DFT results

1. In3AlSb2As2 (space group R3m, no. 160), (0001) in-plane biaxial strain of -1.2%: BEEF-vdW density of states within about 0.2 eV of the Fermi energy 0.046 states/eV per atom, energy relative to the unstrained structure 2.577 meV per atom, mean in-plane stress σ∥ (positive = tensile) -1.096 GPa
2. InGa4AlN6 (space group P3m1): r2SCAN meta-GGA electron effective mass 0.19 m_e
3. emplectite (CuBiS2), 3 GPa: HSE06 hybrid DFT calculated direct gap Eg,dir 1.524 eV; vs observed: CuBiS2 (Pnma) at ambient pressure: band gap = 1.65 eV
4. Rb2GaF5 (space group P4/mmm, no. 123): HISS minimum optical phonon frequency ω_min at the Γ point (imaginary modes negative) 59.31 cm^-1
5. TiSnS3Se (space group Pm): MS0 (remark: doubtful: it includes the strain energy of another functional's geometry) E_form -0.82 eV per atom
6. InGaPAs (space group R3m, no. 160), under biaxial strain of -4.5% in the (0001) plane, other dimensions fixed: HSE06 hybrid DFT minimum optical phonon frequency ω_min at the Γ point (imaginary modes negative) 40.76 cm^-1
7. RbFeSe2 (space group C2/c, no. 15), under biaxial strain of +1.6% in the (010) plane, other dimensions fixed: MACE-MPA-0 (machine-learned potential) highest zone-center phonon frequency of the computed cell 253.6 cm^-1, energy relative to the unstrained structure 1.569 meV per atom, mean in-plane stress σ∥ (positive = tensile) 0.524 GPa
8. Hf3TaCN3 (space group Pm-3m, no. 221): HSE06 hybrid DFT density of states within about 0.2 eV of the Fermi energy 0.259 states/eV per atom
9. K2MgH3F (space group Immm, no. 71), (001) in-plane biaxial strain of +2%: GGA-PBEsol (remark: without LO-TO splitting) ω_max(Γ) 1127 cm^-1
10. ZrPt2Cu (space group I4/mmm, no. 139), with the lattice vectors of TiPt2Cu: r2SCAN meta-GGA basal-plane ρλ 18.83 10⁻¹⁶ Ω m², c-axis resistivity–mean free path product 7.867 10⁻¹⁶ Ω m²
11. Sr2In3Sn (space group Cm, no. 8): PET-OMAD-S (machine-learned potential) bulk modulus B 36 GPa
12. TaAu5 (space group Cmmm, no. 65): r2SCAN+rVV10 cell volume per atom 17.3 Å^3/atom